DFT results

With r²SCAN, we obtain for Rb8Al8O15(O2) in P1, no. 1 a self-trapping energy of the hole polaron of 1.38 eV and a hole polaron level above the VBM of 2.88 eV.
Calculations on MgSnBi2 in I-42d, no. 122 with r2SCAN+rVV10 yield a shear modulus μ of 13 GPa and a Young's modulus E of 36 GPa.
With an optimally tuned hybrid (PBE-based, with a spin-orbit correction), we obtain for AlSbO4 (aluminium antimonate) in P-421m, no. 113 a theoretical lowest direct band gap minus fundamental band gap from the optimally tuned hybrid of 0.00 eV.
With r²SCAN, we obtain for a C_i center in Ni3Ge2 in P63/m, no. 176 a C–host binding energy for a single guest atom of -2.60 eV, a ΔV_rel(C_i) of 9.3 Å³ and a net cell magnetic moment change ΔM for one added C atom of 0.00 μ_B.